[optB88-vdW//rev-vdW-DF2] surface reaction C2H2(ads) + O(ads) → CHC(ads) + OH(ads) on Ru(0001) (remark: not checked against measurements): reaction energy (each species adsorbed separately) = 0.68 eV